formula, space group, method, mean atomic volume [Å³/atom]
Ti2NbAl, P4/mmm, mBEEF, 16.6
tetragonal Nb2TaAl, P4/mmm, PET-OMat-S (machine-learned potential), 17.7